Relaxed structures from a DFT study of Ru(chd)(CO)3 adsorbed on Ru(10-15) precovered with 5.9 NH per nm²

They can include metastable forms and reference structures, such as a clean host or a free molecule. Learned potentials proposed many of the starting structures, and made any amorphous part.

A slab (C9H18N10O3Ru101), relaxed in rev-vdW-DF2 with the first 50 atoms held:
141
Lattice="14.2115 0 0 -6.4626 11.9131 0 0 0 27.5" pbc="T T F"
Ru 7.378 0.919 6
Ru 6.086 3.301 6
Ru 4.793 5.684 6
Ru 3.501 8.067 6
Ru 2.208 10.449 6
Ru 0.273 0.148 6.134
Ru -1.02 2.53 6.134
Ru -2.312 4.913 6.134
Ru -3.605 7.296 6.134
Ru -4.897 9.678 6.134
Ru 4.793 1.058 6.803
Ru 3.501 3.441 6.803
Ru 2.208 5.824 6.803
Ru 0.916 8.206 6.803
Ru -0.377 10.589 6.803
Ru 11.899 0.287 6.937
Ru 10.607 2.67 6.937
Ru 9.314 5.053 6.937
Ru 8.022 7.435 6.937
Ru 6.729 9.818 6.937
Ru 2.208 1.198 7.607
Ru 0.916 3.581 7.607
Ru -0.377 5.963 7.607
Ru -1.669 8.346 7.607
Ru -2.962 10.729 7.607
Ru 9.314 0.427 7.741
Ru 8.022 2.81 7.741
Ru 6.729 5.192 7.741
Ru 5.437 7.575 7.741
Ru 4.144 9.957 7.741
Ru -0.377 1.338 8.41
Ru -1.669 3.72 8.41
Ru -2.962 6.103 8.41
Ru -4.254 8.485 8.41
Ru -5.547 10.868 8.41
Ru 6.729 0.567 8.544
Ru 5.437 2.949 8.544
Ru 4.144 5.332 8.544
Ru 2.852 7.714 8.544
Ru 1.559 10.097 8.544
Ru 11.25 1.477 9.214
Ru 9.957 3.86 9.214
Ru 8.665 6.242 9.214
Ru 7.372 8.625 9.214
Ru 6.08 11.008 9.214
Ru 4.144 0.706 9.348
Ru 2.852 3.089 9.348
Ru 1.559 5.471 9.348
Ru 0.267 7.854 9.348
Ru -1.026 10.237 9.348
Ru 8.684 1.621 10.039
Ru 7.368 4.009 10.015
Ru 6.083 6.381 10.02
Ru 3.492 11.146 10.031
Ru 1.554 0.86 10.133
Ru 0.278 3.212 10.132
Ru -1.012 5.622 10.133
Ru -2.324 7.988 10.125
Ru 4.813 8.782 10.053
Ru -3.589 10.371 10.123
Ru 6.062 1.758 10.785
Ru 4.761 4.131 10.793
Ru 3.491 6.518 10.795
Ru 2.19 8.912 10.794
Ru 0.906 11.272 10.774
Ru 13.199 0.994 10.931
Ru 11.873 3.348 10.949
Ru 10.605 5.753 10.936
Ru 9.317 8.136 10.934
Ru 8.002 10.507 10.938
Ru 3.44 1.886 11.579
Ru 2.176 4.252 11.581
Ru 0.876 6.66 11.592
Ru -0.43 9.011 11.588
Ru -1.714 11.421 11.61
Ru 10.586 1.145 11.829
Ru 9.319 3.466 11.848
Ru 6.716 8.312 11.825
Ru 5.468 10.628 11.819
Ru 8.057 5.911 11.884
Ru 1.018 2.086 12.35
Ru -4.232 11.574 12.302
Ru -0.371 4.409 12.354
Ru -1.578 6.814 12.354
Ru -2.882 9.256 12.361
Ru 6.633 3.606 12.508
Ru 4.056 8.381 12.509
Ru 7.845 1.185 12.554
Ru 5.267 5.925 12.573
Ru 2.667 10.703 12.58
Ru 12.582 2.233 13.203
N 8.255 4.438 13.246
Ru 11.317 4.556 13.193
N 6.877 6.875 13.213
Ru 10.133 7.033 13.22
Ru 8.718 9.402 13.197
N 4.316 11.561 13.175
Ru 7.487 11.714 13.211
Ru 5.452 1.395 13.344
Ru 4.136 3.82 13.321
Ru 2.784 6.14 13.339
Ru 0.235 10.963 13.264
N 10.594 2.648 13.419
Ru 1.461 8.571 13.367
N 6.735 9.828 13.421
N 0.057 1.587 14.04
N -2.424 6.25 14.092
N -3.826 8.839 14.09
H 4.635 11.71 14.142
H 8.578 4.59 14.211
H 7.149 7.063 14.187
H 6.195 9.527 14.242
H 10.064 2.363 14.252
N 7.053 0.694 14.378
O 0.379 4.697 14.515
C 1.311 5.483 14.466
C 3.341 7.853 14.597
N 4.621 2.56 14.677
O 4.412 8.452 14.776
H 0.481 1.849 14.938
H -1.956 6.46 14.983
C 0.257 8.482 14.988
H -3.367 9.1 14.973
H 7.365 0.829 15.346
O -0.734 8.924 15.494
H 5.035 2.783 15.593
Ru 1.761 7.17 15.586
H 3.47 5.181 16.713
C 2.973 6.076 17.101
H 4.787 7.197 17.282
H 1.033 5.013 17.351
C 1.578 5.957 17.399
H 1.214 9.321 17.425
C 1.734 8.36 17.48
C 0.909 7.198 17.603
H 3.696 9.211 17.57
H -0.176 7.256 17.71
C 3.853 7.052 17.846
C 3.133 8.397 18.052
H 4.142 6.609 18.818
H 3.078 8.652 19.128

A slab (C9H18N10O3Ru101), relaxed in rev-vdW-DF2 with the first 50 atoms held:
141
Lattice="14.2115 0 0 -6.4626 11.9131 0 0 0 27.5" pbc="T T F"
Ru 7.378 0.919 6
Ru 6.086 3.301 6
Ru 4.793 5.684 6
Ru 3.501 8.067 6
Ru 2.208 10.449 6
Ru 0.273 0.148 6.134
Ru -1.02 2.53 6.134
Ru -2.312 4.913 6.134
Ru -3.605 7.296 6.134
Ru -4.897 9.678 6.134
Ru 4.793 1.058 6.803
Ru 3.501 3.441 6.803
Ru 2.208 5.824 6.803
Ru 0.916 8.206 6.803
Ru -0.377 10.589 6.803
Ru 11.899 0.287 6.937
Ru 10.607 2.67 6.937
Ru 9.314 5.053 6.937
Ru 8.022 7.435 6.937
Ru 6.729 9.818 6.937
Ru 2.208 1.198 7.607
Ru 0.916 3.581 7.607
Ru -0.377 5.963 7.607
Ru -1.669 8.346 7.607
Ru -2.962 10.729 7.607
Ru 9.314 0.427 7.741
Ru 8.022 2.81 7.741
Ru 6.729 5.192 7.741
Ru 5.437 7.575 7.741
Ru 4.144 9.957 7.741
Ru -0.377 1.338 8.41
Ru -1.669 3.72 8.41
Ru -2.962 6.103 8.41
Ru -4.254 8.485 8.41
Ru -5.547 10.868 8.41
Ru 6.729 0.567 8.544
Ru 5.437 2.949 8.544
Ru 4.144 5.332 8.544
Ru 2.852 7.714 8.544
Ru 1.559 10.097 8.544
Ru 11.25 1.477 9.214
Ru 9.957 3.86 9.214
Ru 8.665 6.242 9.214
Ru 7.372 8.625 9.214
Ru 6.08 11.008 9.214
Ru 4.144 0.706 9.348
Ru 2.852 3.089 9.348
Ru 1.559 5.471 9.348
Ru 0.267 7.854 9.348
Ru -1.026 10.237 9.348
Ru 8.688 1.628 10.034
Ru 7.366 3.995 10.025
Ru 6.09 6.369 10.02
Ru 4.807 8.788 10.036
Ru 3.491 11.147 10.004
Ru 1.556 0.841 10.122
Ru 0.284 3.226 10.122
Ru -1.031 5.619 10.124
Ru -2.314 7.984 10.128
Ru -3.596 10.383 10.134
Ru 6.065 1.763 10.795
Ru 4.783 4.133 10.774
Ru 3.478 6.527 10.789
Ru 2.189 8.906 10.801
Ru 0.914 11.28 10.794
Ru 13.197 0.996 10.934
Ru 11.894 3.363 10.93
Ru 10.601 5.762 10.933
Ru 9.289 8.115 10.94
Ru 7.987 10.494 10.943
Ru 3.445 1.859 11.593
Ru 2.166 4.275 11.611
Ru 0.855 6.65 11.588
Ru -0.41 9.013 11.576
Ru -1.718 11.429 11.605
Ru 7.992 5.903 11.824
Ru 6.686 8.234 11.753
Ru 5.475 10.623 11.804
Ru 10.633 1.16 11.872
Ru 9.367 3.488 11.855
Ru -1.587 6.867 12.344
Ru -4.181 11.57 12.348
Ru 0.998 2.077 12.354
Ru -0.305 4.461 12.367
Ru -2.971 9.169 12.355
Ru 7.943 1.232 12.498
Ru 4.103 8.389 12.465
Ru 6.558 3.563 12.567
Ru 5.264 5.998 12.552
Ru 2.712 10.684 12.571
N 8.189 4.423 13.195
Ru 9.954 6.995 13.189
Ru 8.648 9.306 13.178
N 4.373 11.542 13.209
Ru 7.491 11.731 13.203
Ru 12.632 2.283 13.295
Ru 4.13 3.828 13.259
Ru 11.389 4.597 13.272
Ru 2.875 6.163 13.338
Ru 1.554 8.603 13.31
Ru 0.208 10.901 13.327
Ru 5.343 1.444 13.383
N 10.527 2.626 13.366
N 7.956 7.415 13.392
N -2.581 6.441 14.04
N 0.088 1.56 14.074
N -5.045 10.984 14.064
H 10.038 2.364 14.232
N -1.113 4.043 14.169
H 8.492 4.589 14.165
H 7.43 7.14 14.232
H 4.641 11.701 14.188
N 4.481 5.469 14.368
O -2.213 9.457 14.462
C -1.292 10.266 14.473
C 7.172 0.708 14.559
O 8.263 1.282 14.742
N 2.102 7.371 14.667
H -2.142 6.702 14.932
C 4.115 1.339 14.992
H 0.561 1.794 14.958
H -4.598 11.183 14.968
H -0.731 4.252 15.1
H 4.798 5.609 15.334
O 3.089 1.754 15.452
H 2.562 7.624 15.552
Ru -0.877 11.912 15.58
H -0.202 8.758 16.779
H 1.371 10.682 16.848
H -2.489 9.079 17.002
H -3.349 11.405 17.032
C 0.315 10.806 17.109
C -2.286 11.203 17.203
C -0.416 9.547 17.518
C 6.382 0.177 17.595
C 4.97 0.395 17.628
C -1.933 9.794 17.626
H 7.091 0.985 17.784
H 4.548 1.378 17.847
H -0.007 9.187 18.481
H -2.277 9.636 18.666

A slab (C9H18N10O3Ru101), relaxed in rev-vdW-DF2 with the first 50 atoms held:
141
Lattice="14.2115 0 0 -6.4626 11.9131 0 0 0 27.5" pbc="T T F"
Ru 7.378 0.919 6
Ru 6.086 3.301 6
Ru 4.793 5.684 6
Ru 3.501 8.067 6
Ru 2.208 10.449 6
Ru 0.273 0.148 6.134
Ru -1.02 2.53 6.134
Ru -2.312 4.913 6.134
Ru -3.605 7.296 6.134
Ru -4.897 9.678 6.134
Ru 4.793 1.058 6.803
Ru 3.501 3.441 6.803
Ru 2.208 5.824 6.803
Ru 0.916 8.206 6.803
Ru -0.377 10.589 6.803
Ru 11.899 0.287 6.937
Ru 10.607 2.67 6.937
Ru 9.314 5.053 6.937
Ru 8.022 7.435 6.937
Ru 6.729 9.818 6.937
Ru 2.208 1.198 7.607
Ru 0.916 3.581 7.607
Ru -0.377 5.963 7.607
Ru -1.669 8.346 7.607
Ru -2.962 10.729 7.607
Ru 9.314 0.427 7.741
Ru 8.022 2.81 7.741
Ru 6.729 5.192 7.741
Ru 5.437 7.575 7.741
Ru 4.144 9.957 7.741
Ru -0.377 1.338 8.41
Ru -1.669 3.72 8.41
Ru -2.962 6.103 8.41
Ru -4.254 8.485 8.41
Ru -5.547 10.868 8.41
Ru 6.729 0.567 8.544
Ru 5.437 2.949 8.544
Ru 4.144 5.332 8.544
Ru 2.852 7.714 8.544
Ru 1.559 10.097 8.544
Ru 11.25 1.477 9.214
Ru 9.957 3.86 9.214
Ru 8.665 6.242 9.214
Ru 7.372 8.625 9.214
Ru 6.08 11.008 9.214
Ru 4.144 0.706 9.348
Ru 2.852 3.089 9.348
Ru 1.559 5.471 9.348
Ru 0.267 7.854 9.348
Ru -1.026 10.237 9.348
Ru 8.66 1.62 10.017
Ru 7.373 3.996 10.019
Ru 6.092 6.397 10.042
Ru 4.793 8.767 10.016
Ru 3.514 11.15 10.021
Ru 1.566 0.831 10.131
Ru 0.275 3.249 10.125
Ru -1.034 5.607 10.141
Ru -2.305 7.986 10.134
Ru -3.617 10.389 10.14
Ru 6.082 1.758 10.771
Ru 4.785 4.125 10.789
Ru 3.49 6.533 10.794
Ru 2.2 8.9 10.759
Ru 0.89 11.285 10.798
Ru 13.164 0.969 10.943
Ru 11.9 3.371 10.934
Ru 10.603 5.752 10.933
Ru 9.281 8.123 10.949
Ru 8.025 10.524 10.936
Ru 3.435 1.875 11.582
Ru 2.177 4.24 11.617
Ru 0.852 6.629 11.59
Ru -0.443 9.042 11.591
Ru -1.71 11.401 11.558
Ru 10.618 1.09 11.844
Ru 7.974 5.918 11.835
Ru 6.73 8.24 11.838
Ru 5.424 10.69 11.828
Ru 9.349 3.527 11.877
Ru 0.917 2.047 12.307
Ru -0.269 4.442 12.369
Ru -1.602 6.876 12.379
Ru -2.96 9.184 12.356
Ru -4.154 11.638 12.354
Ru 5.295 5.915 12.542
Ru 2.717 10.751 12.523
Ru 7.904 1.214 12.551
Ru 6.568 3.554 12.57
Ru 3.971 8.375 12.648
N 9.541 2.062 13.235
Ru 12.625 2.17 13.2
N 8.18 4.477 13.213
Ru 11.416 4.657 13.223
Ru 9.982 6.99 13.186
Ru 1.5 8.46 13.205
N 5.639 9.238 13.194
Ru 8.738 9.329 13.205
Ru 7.431 11.801 13.216
Ru 5.382 1.369 13.271
Ru 4.121 3.785 13.332
N 11.887 0.269 13.427
Ru 2.879 6.203 13.36
N 7.999 7.44 13.425
Ru 0.249 10.926 13.396
N -5.102 11.095 14.038
N -1.146 3.874 14.093
N -2.565 6.466 14.105
H 9.841 2.183 14.213
H 8.463 4.646 14.187
H 5.959 9.432 14.153
H 7.466 7.147 14.254
H 4.897 11.907 14.267
N 4.484 5.461 14.353
N 3 7.936 14.394
O -2.296 9.626 14.443
C -1.38 10.442 14.437
C 2.031 10.978 14.422
H -4.646 11.314 14.933
C 4.562 1.793 15.01
H -0.699 4.061 14.998
H -2.167 6.764 15.005
H 4.731 5.58 15.342
O 3.802 2.691 15.364
H 3.298 8.14 15.356
O 2.565 11.134 15.485
Ru 5.534 0.137 15.577
H -1.364 8.758 16.722
H -3.399 9.84 16.712
H 3.012 0.426 16.835
H 0.747 10.065 16.879
C -2.53 11.78 17.038
C -0.218 10.526 17.107
C -1.358 9.592 17.44
C -2.712 10.328 17.42
C 5.016 0.627 17.599
C -0.19 11.854 17.606
H 7.206 0.461 17.833
H 4.929 1.678 17.877
H -1.17 9.144 18.434
H -3.201 10.285 18.412

A slab (C9H18N10O3Ru101), relaxed in rev-vdW-DF2 with the first 50 atoms held:
141
Lattice="14.2115 0 0 -6.4626 11.9131 0 0 0 27.5" pbc="T T F"
Ru 7.378 0.919 6
Ru 6.086 3.301 6
Ru 4.793 5.684 6
Ru 3.501 8.067 6
Ru 2.208 10.449 6
Ru 0.273 0.148 6.134
Ru -1.02 2.53 6.134
Ru -2.312 4.913 6.134
Ru -3.605 7.296 6.134
Ru -4.897 9.678 6.134
Ru 4.793 1.058 6.803
Ru 3.501 3.441 6.803
Ru 2.208 5.824 6.803
Ru 0.916 8.206 6.803
Ru -0.377 10.589 6.803
Ru 11.899 0.287 6.937
Ru 10.607 2.67 6.937
Ru 9.314 5.053 6.937
Ru 8.022 7.435 6.937
Ru 6.729 9.818 6.937
Ru 2.208 1.198 7.607
Ru 0.916 3.581 7.607
Ru -0.377 5.963 7.607
Ru -1.669 8.346 7.607
Ru -2.962 10.729 7.607
Ru 9.314 0.427 7.741
Ru 8.022 2.81 7.741
Ru 6.729 5.192 7.741
Ru 5.437 7.575 7.741
Ru 4.144 9.957 7.741
Ru -0.377 1.338 8.41
Ru -1.669 3.72 8.41
Ru -2.962 6.103 8.41
Ru -4.254 8.485 8.41
Ru -5.547 10.868 8.41
Ru 6.729 0.567 8.544
Ru 5.437 2.949 8.544
Ru 4.144 5.332 8.544
Ru 2.852 7.714 8.544
Ru 1.559 10.097 8.544
Ru 11.25 1.477 9.214
Ru 9.957 3.86 9.214
Ru 8.665 6.242 9.214
Ru 7.372 8.625 9.214
Ru 6.08 11.008 9.214
Ru 4.144 0.706 9.348
Ru 2.852 3.089 9.348
Ru 1.559 5.471 9.348
Ru 0.267 7.854 9.348
Ru -1.026 10.237 9.348
Ru 8.675 1.604 10.019
Ru 7.392 4.023 10.036
Ru 6.076 6.381 10.005
Ru 4.81 8.774 10.036
Ru 3.489 11.144 10.023
Ru 1.554 0.854 10.124
Ru 0.27 3.218 10.128
Ru -1.012 5.618 10.134
Ru -2.322 7.988 10.123
Ru -3.593 10.374 10.121
Ru 6.063 1.761 10.788
Ru 4.772 4.14 10.801
Ru 3.496 6.514 10.798
Ru 2.191 8.912 10.792
Ru 0.907 11.282 10.775
Ru 13.186 0.996 10.933
Ru 11.874 3.35 10.939
Ru 10.572 5.73 10.943
Ru 9.32 8.144 10.934
Ru 8.017 10.512 10.93
Ru 3.44 1.886 11.589
Ru 2.174 4.247 11.576
Ru 0.868 6.661 11.599
Ru -0.431 9.008 11.594
Ru -1.712 11.422 11.612
Ru 10.576 1.137 11.822
Ru 9.27 3.468 11.753
Ru 8.06 5.858 11.804
Ru 6.755 8.307 11.871
Ru 5.491 10.636 11.854
Ru 0.996 2.102 12.345
Ru -0.39 4.403 12.355
Ru -1.596 6.804 12.351
Ru -2.88 9.225 12.355
Ru -4.181 11.609 12.368
Ru 6.687 3.624 12.464
Ru 4.059 8.382 12.502
Ru 7.85 1.232 12.551
Ru 5.296 5.918 12.57
Ru 2.676 10.707 12.573
Ru 12.537 2.229 13.188
Ru 11.232 4.541 13.176
N 6.956 6.776 13.21
Ru 10.076 6.966 13.204
N 4.31 11.569 13.19
Ru 5.461 1.399 13.338
Ru 4.146 3.835 13.313
Ru 2.791 6.14 13.338
Ru 8.754 9.431 13.294
Ru 0.251 10.976 13.26
Ru 7.512 11.746 13.272
N 10.539 2.65 13.392
Ru 1.465 8.58 13.361
N 6.651 9.773 13.365
N 0.002 1.677 14.04
N -2.461 6.219 14.067
N -3.79 8.709 14.076
H 10.012 2.375 14.23
H 7.226 6.936 14.188
H 6.163 9.511 14.23
N -4.99 11.191 14.169
H 4.61 11.735 14.161
N 7.068 0.706 14.368
C 1.305 5.49 14.449
O 0.374 4.702 14.504
C 3.36 7.814 14.601
N 4.702 2.61 14.672
O 4.423 8.43 14.769
H 0.44 1.94 14.932
H -2.021 6.413 14.975
C 0.273 8.509 14.995
H -3.327 8.946 14.963
H -4.609 11.401 15.1
H 7.384 0.849 15.333
O -0.711 8.972 15.5
H 5.175 2.862 15.552
Ru 1.758 7.179 15.58
H 3.213 4.997 16.723
C 2.843 5.956 17.099
H 4.781 6.856 17.193
H 0.787 5.162 17.398
C 1.451 6.028 17.423
H 1.53 9.411 17.382
C 1.92 8.391 17.451
H 3.973 8.992 17.537
C 0.952 7.348 17.605
H -0.114 7.549 17.724
C 3.861 6.827 17.797
C 3.316 8.251 18.016
H 4.136 6.359 18.761
H 3.297 8.5 19.093

A slab (C9H18N10O3Ru101), relaxed in rev-vdW-DF2 with the first 50 atoms held:
141
Lattice="14.2115 0 0 -6.4626 11.9131 0 0 0 27.5" pbc="T T F"
Ru 7.378 0.919 6
Ru 6.086 3.301 6
Ru 4.793 5.684 6
Ru 3.501 8.067 6
Ru 2.208 10.449 6
Ru 0.273 0.148 6.134
Ru -1.02 2.53 6.134
Ru -2.312 4.913 6.134
Ru -3.605 7.296 6.134
Ru -4.897 9.678 6.134
Ru 4.793 1.058 6.803
Ru 3.501 3.441 6.803
Ru 2.208 5.824 6.803
Ru 0.916 8.206 6.803
Ru -0.377 10.589 6.803
Ru 11.899 0.287 6.937
Ru 10.607 2.67 6.937
Ru 9.314 5.053 6.937
Ru 8.022 7.435 6.937
Ru 6.729 9.818 6.937
Ru 2.208 1.198 7.607
Ru 0.916 3.581 7.607
Ru -0.377 5.963 7.607
Ru -1.669 8.346 7.607
Ru -2.962 10.729 7.607
Ru 9.314 0.427 7.741
Ru 8.022 2.81 7.741
Ru 6.729 5.192 7.741
Ru 5.437 7.575 7.741
Ru 4.144 9.957 7.741
Ru -0.377 1.338 8.41
Ru -1.669 3.72 8.41
Ru -2.962 6.103 8.41
Ru -4.254 8.485 8.41
Ru -5.547 10.868 8.41
Ru 6.729 0.567 8.544
Ru 5.437 2.949 8.544
Ru 4.144 5.332 8.544
Ru 2.852 7.714 8.544
Ru 1.559 10.097 8.544
Ru 11.25 1.477 9.214
Ru 9.957 3.86 9.214
Ru 8.665 6.242 9.214
Ru 7.372 8.625 9.214
Ru 6.08 11.008 9.214
Ru 4.144 0.706 9.348
Ru 2.852 3.089 9.348
Ru 1.559 5.471 9.348
Ru 0.267 7.854 9.348
Ru -1.026 10.237 9.348
Ru 8.681 1.621 10.002
Ru 7.393 3.989 10.013
Ru 6.1 6.383 10.007
Ru 4.8 8.774 10.003
Ru 3.502 11.158 10.003
Ru 1.561 0.828 10.117
Ru 0.245 3.226 10.129
Ru -1.027 5.601 10.127
Ru -2.339 7.999 10.097
Ru -3.63 10.379 10.124
Ru 6.076 1.755 10.796
Ru 4.768 4.136 10.774
Ru 3.49 6.51 10.784
Ru 2.203 8.885 10.79
Ru 0.899 11.285 10.797
Ru 13.189 0.99 10.94
Ru 11.886 3.382 10.925
Ru 10.603 5.732 10.925
Ru 9.293 8.159 10.942
Ru 7.973 10.488 10.945
Ru 3.465 1.887 11.598
Ru 2.125 4.253 11.566
Ru 0.905 6.619 11.614
Ru -0.406 9.029 11.65
Ru -1.711 11.437 11.57
Ru 6.686 8.235 11.739
Ru 9.306 3.545 11.842
Ru 7.954 5.846 11.764
Ru 5.448 10.61 11.771
Ru 10.632 1.13 11.857
Ru 0.948 2.022 12.309
Ru -0.302 4.481 12.387
Ru 5.458 6.025 12.429
Ru -1.711 6.81 12.354
Ru -3.021 9.193 12.372
Ru 6.568 3.669 12.534
Ru -4.229 11.58 12.483
Ru 7.934 1.241 12.634
Ru 4.148 8.282 12.551
Ru 2.743 10.703 12.601
Ru 9.905 6.927 13.099
N 9.572 2.132 13.229
Ru 12.719 2.225 13.204
Ru 11.294 4.658 13.207
Ru 8.739 9.289 13.208
N 4.402 11.53 13.19
Ru 7.38 11.834 13.164
Ru 4.146 3.769 13.288
Ru 2.865 6.192 13.309
Ru 1.713 8.518 13.337
Ru 0.321 11.003 13.324
Ru 5.51 1.468 13.366
N 9.256 5.003 13.408
N -1.412 8.515 13.357
N -1.257 4.024 14.1
H 9.865 2.299 14.202
H 4.59 11.642 14.191
C 3.085 0.114 14.327
H 8.773 4.714 14.27
H -1.115 8.639 14.331
N 7.06 0.746 14.388
N 5.736 3.234 14.354
N 3.298 7.833 14.362
N 1.809 10.204 14.379
N 3.327 4.87 14.644
C 12.779 0.913 14.692
O 4.113 0.587 14.796
H 7.683 7.348 14.793
H -0.853 4.26 15.013
C 8.377 8.168 15.024
Ru -5.069 11.418 15.023
H 5.991 3.374 15.339
H 10.244 7.008 15.297
H 3.576 8.021 15.332
H 6.64 9.473 15.277
H 2.135 10.399 15.333
H 7.357 0.895 15.36
H -3.059 9.2 15.434
H 3.773 5.097 15.544
C 7.709 9.369 15.484
O 12.31 0.639 15.758
C 9.599 7.753 15.835
C 1.295 1.034 16.065
C -3.72 8.923 16.273
C 8.274 10.166 16.54
O 1.231 2.017 16.686
H 9.239 7.199 16.726
C -4.524 10.124 16.739
H -3.061 8.587 17.093
H 7.611 10.748 17.183
H -4.119 10.677 17.59

A slab (H10N10Ru100), relaxed in rev-vdW-DF2 with the first 50 atoms held:
120
Lattice="14.2115 0 0 -6.4626 11.9131 0 0 0 27.5" pbc="T T F"
Ru 7.378 0.919 6
Ru 6.086 3.301 6
Ru 4.793 5.684 6
Ru 3.501 8.067 6
Ru 2.208 10.449 6
Ru 0.273 0.148 6.134
Ru -1.02 2.53 6.134
Ru -2.312 4.913 6.134
Ru -3.605 7.296 6.134
Ru -4.897 9.678 6.134
Ru 4.793 1.058 6.803
Ru 3.501 3.441 6.803
Ru 2.208 5.824 6.803
Ru 0.916 8.206 6.803
Ru -0.377 10.589 6.803
Ru 11.899 0.287 6.937
Ru 10.607 2.67 6.937
Ru 9.314 5.053 6.937
Ru 8.022 7.435 6.937
Ru 6.729 9.818 6.937
Ru 2.208 1.198 7.607
Ru 0.916 3.581 7.607
Ru -0.377 5.963 7.607
Ru -1.669 8.346 7.607
Ru -2.962 10.729 7.607
Ru 9.314 0.427 7.741
Ru 8.022 2.81 7.741
Ru 6.729 5.192 7.741
Ru 5.437 7.575 7.741
Ru 4.144 9.957 7.741
Ru -0.377 1.338 8.41
Ru -1.669 3.72 8.41
Ru -2.962 6.103 8.41
Ru -4.254 8.485 8.41
Ru -5.547 10.868 8.41
Ru 6.729 0.567 8.544
Ru 5.437 2.949 8.544
Ru 4.144 5.332 8.544
Ru 2.852 7.714 8.544
Ru 1.559 10.097 8.544
Ru 11.25 1.477 9.214
Ru 9.957 3.86 9.214
Ru 8.665 6.242 9.214
Ru 7.372 8.625 9.214
Ru 6.08 11.008 9.214
Ru 4.144 0.706 9.348
Ru 2.852 3.089 9.348
Ru 1.559 5.471 9.348
Ru 0.267 7.854 9.348
Ru -1.026 10.237 9.348
Ru 8.681 1.621 10.022
Ru 7.368 3.999 10.012
Ru 6.091 6.368 10.021
Ru 4.805 8.79 10.035
Ru 3.494 11.144 9.99
Ru 1.556 0.843 10.132
Ru 0.282 3.225 10.123
Ru -1.031 5.619 10.126
Ru -2.311 7.984 10.126
Ru -3.601 10.388 10.129
Ru 6.067 1.762 10.788
Ru 4.79 4.138 10.78
Ru 3.482 6.526 10.796
Ru 2.19 8.913 10.807
Ru 0.922 11.28 10.787
Ru 13.197 0.995 10.934
Ru 11.887 3.361 10.933
Ru 10.602 5.762 10.936
Ru 9.288 8.114 10.929
Ru 7.985 10.494 10.942
Ru 3.451 1.853 11.606
Ru 2.161 4.28 11.616
Ru 0.86 6.647 11.586
Ru -0.421 9.03 11.619
Ru -1.712 11.401 11.634
Ru 7.999 5.914 11.817
Ru 6.684 8.235 11.756
Ru 5.481 10.623 11.791
Ru 10.62 1.15 11.881
Ru 9.358 3.483 11.855
Ru -2.972 9.19 12.313
Ru 1 2.083 12.368
Ru -0.313 4.458 12.371
Ru -1.586 6.878 12.353
Ru -4.16 11.581 12.376
Ru 7.875 1.191 12.489
Ru 4.106 8.397 12.465
Ru 6.569 3.528 12.588
Ru 5.272 5.998 12.561
Ru 2.685 10.712 12.596
Ru 5.42 1.399 13.236
N 8.188 4.438 13.181
Ru 9.964 7.021 13.194
Ru 8.668 9.299 13.177
Ru 0.268 10.93 13.229
N 4.382 11.521 13.204
Ru 7.488 11.733 13.202
Ru 12.614 2.275 13.288
Ru 4.123 3.811 13.254
Ru 11.374 4.595 13.264
Ru 2.885 6.155 13.346
Ru 1.547 8.59 13.318
N 10.499 2.611 13.374
N 7.956 7.414 13.396
N -2.579 6.435 14.041
N 0.07 1.563 14.079
H 8.486 4.622 14.149
N -5.057 10.983 14.071
N -1.136 4.034 14.169
H 7.429 7.141 14.234
H 4.67 11.666 14.179
H 10.027 2.367 14.255
N 4.488 5.443 14.374
N 2.109 7.367 14.67
H -2.132 6.659 14.938
H 0.476 1.808 14.991
H -4.64 11.161 14.992
H -0.761 4.246 15.101
H 4.819 5.601 15.331
H 2.514 7.593 15.588
